Calculated properties

| compound | symmetry | system | method | remark | result |
|---|---|---|---|---|---|
| monoclinic TiNiAl6 | C2 | - | GGA-PBEsol | - | volume 14.7 Å³ per atom |
| trigonal ordered In0.5Ga0.5N | P-3m1 | - | r²SCAN | - | volume 11.0 Å³ per atom |
| trigonal Zn3STe2 | P3m1 | - | HSE12 | - | computed minimum direct band gap 1.547 eV |
| tetragonal HfPdAg | I4mm | -0.5% axial strain in the [110] direction | HSE | - | density of electronic states g(E) within roughly 0.2 eV on either side of the Fermi level 0.257 states/eV per atom; avg. Fermi velocity vF 7.274 10⁵ m/s |
| Zn2AlNSe2 | Cmc21 | - | TASK | - | electron effective mass m* 0.21 mₑ |
| tetragonal Mn4CoPtNi4 | P4/m | ε_biax = +2% in the (001) plane | r²SCAN | not the ground state | net spin moment 1.97 μB per atom |
| monoclinic K2Mg2SbBi | P21/m | - | optPBE-vdW | doubtful: it includes the strain energy of another functional's geometry | relative energy E_rel (reference: P4mm ordering) -0.316 meV/atom |
| rhombohedral KReF6 | R-3m | - | SevenNet-l3i5 (machine-learned potential) | - | formation energy per atom -2.46 eV/atom |
| trigonal Ti2W2Cu3 | P3m1 | lattice fixed to that of Ta2Ti2Cu3 | r2SCAN+SOC | - | density of electronic states g(E) within roughly 0.2 eV on either side of the Fermi level 0.839 states/eV per atom |
| tetragonal urea (CH4N2O) | - | - | GLLB-SC | doubtful | electron effective mass m* 1.08 mₑ |
| orthorhombic Pd2AuSn | Pmmm | - | PET-MAD-S 1.6 (machine-learned potential) | - | GH 29.00 GPa; Young's modulus (Voigt–Reuss–Hill average) 80.70 GPa; Poisson's ratio from the Hill-averaged bulk and shear moduli 0.392; speed of sound (longitudinal, polycrystalline) 3.546 km s⁻¹; polycrystalline transverse sound velocity 1.497 km s⁻¹; Debye temperature (elastic) 196.2 K |
| cubic RuPtPdCu | F-43m | - | HSE | - | computed Eg 0.00 eV |